AM05+U predicts that Ir₄YMg (F4̄3m, no. 216) has a calculated E_gap of 0.00 eV.
HSE06@PBE predicts that Sn₄HfSe₁₀ (P3̄m1, no. 164) has a calculated E_gap of 1.23 eV.
GGA-PBEsol gives CuO (Cmce, no. 64) (uniaxial strain ∥ [100]: +1%) a calculated E_gap of 0.00 eV.
rMS-RPBEl gives FeN (I4/mmm) a calculated E_gap of 0.00 eV.
PBEsol+U gives AlZnSbSe (R3m, no. 160) (remark: doubtful: the gap is so narrow that the bands may be crossed or inverted) a calculated E_gap of 0.10 eV.
HSE predicts that VMnInH₆ (P312, no. 149) (remark: doubtful) has a calculated E_gap of 0.95 eV.
DFT-LDA predicts that Ca₄Se₃ (R3̄m, no. 166) ((112̄0) biaxial strain, ε_∥ = +1.5%, ε_⊥ = 0) has a calculated E_gap of 0.00 eV.
HSE predicts that Cs2AgCoCl6 (P-3m1) (on the lattice of Rb2AgCoCl6) has a calculated E_gap of 2.39 eV.
r²SCAN predicts that Mn4PAs3 (Pm) (+1.2% uniaxial strain along [001]) has a calculated E_gap of 0.00 eV.
r²SCAN gives W₃HfC₂N₂ (C2/m, no. 12) a calculated E_gap of 0.00 eV.
GW (G0W0 from r2SCAN) predicts that C₃₈H₂₂ (P2₁/c, no. 14) has a calculated E_gap of 2.56 eV.
HSE06+D3 predicts that POI₃ (Pmn2₁, no. 31) (uniaxial strain ∥ [001]: +1.5%) (remark: doubtful: the differences between the cells may be largely numerical noise or rounding) has a calculated E_gap of 3.20 eV.
DFT-LDA predicts that NiSrH₆ (R3̄m, no. 166) has a calculated E_gap of 1.59 eV.
HSE06+D3(BJ) gives XeF₃ (P2₁/c, no. 14) a calculated E_gap of 4.73 eV.
GGA-PBEsol predicts that Ni₃PdTi₂HfP₄ (Pm, no. 6) (biaxially strained by +1% in the (001) plane) has a calculated E_gap of 0.00 eV.
HSE predicts that BaSrNH (P63mc) has a calculated E_gap of 2.42 eV.
HSE gives TlInF₆ (P3̄, no. 147) a calculated E_gap of 4.11 eV.
HSE predicts that Ti2Nb3CrN6 (P3m1) has a calculated E_gap of 0.00 eV.
In experiments on AgGaSe2 (I-42d), the band gap is 1.8 eV. r²SCAN gives AgGaSe2 (Ama2) a calculated E_gap of 0.00 eV.
r²SCAN gives Ga2Al3BN6 (R3) a calculated E_gap of 3.87 eV.
MS2 gives YRhH6 (R-3m) (-2% uniaxial strain along [0001]) a calculated E_gap of 1.79 eV.
When VC (Fm-3m) is measured, the band gap is 0 eV (NaCl type, a metal, no gap). PBEsol+DMFT gives rocksalt VC a calculated E_gap of 0.00 eV.
HSE gives Li2Ba7Sn2P12O40 (P-1) a calculated E_gap of 5.47 eV.
DFT-LDA predicts that PtFe₃ (Immm, no. 71) has a calculated E_gap of 0.00 eV.